{"compound": "CaTl3K3I8", "space_group": "#166", "method": "r2SCAN+rVV10", "cell volume per atom [Å3/atom]": 44.7}
{"compound": "Ba2SnGe", "space_group": "Amm2", "method": "r²SCAN", "occupation n_4s per Ge atom": 1.6, "occupied Ge 4s band centre relative to E_F [eV]": -8.13, "occupation n_4p per Ge atom": 3.6, "occupied Ge 4p band centre relative to E_F [eV]": -1.97}
{"compound": "UBaKS4", "space_group": "#107", "method": "r2SCAN+rVV10", "cell volume per atom [Å3/atom]": 30.0}
{"compound": "AlNi5B2", "space_group": "#71", "method": "r²SCAN", "absorption cross section per unit volume of a small sphere in water from 400 to 700 nm [μm²/μm³]": 19, "absorption cross section per unit volume of a small sphere in water from 700 to 1350 nm [μm²/μm³]": 4.7}
{"compound": "Au2SrGe", "space_group": "#63", "method": "r²SCAN", "reflectance dip wavelength [nm]": 650, "reflectance at the dip minimum [%]": 45}
{"compound": "Ir2RhCo2Ca2B4", "space_group": "#69", "method": "r²SCAN", "optical dielectric constant (real part, 633 nm)": 1.1, "imaginary part of the dielectric function at 633 nm": 14}
{"compound": "SnPd9Zr2", "space_group": "#123", "method": "r²SCAN", "average Zr Bader charge [e]": 1.81, "average Pd Bader charge [e]": -0.49, "average Sn Bader charge [e]": 0.81}
{"compound": "BaLaF5", "space_group": "P4/mmm", "method": "r2SCAN+SOC", "spin-orbit splitting energy Δ_0 of the valence band [eV]": 0.12, "hole-band spin splitting [meV]": 0.00, "valence-band spin-splitting coefficient α [eV Å]": 0.00, "conduction band spin-splitting energy [meV]": 0.00, "linear spin-splitting coefficient of the conduction band [eV Å]": 0.00}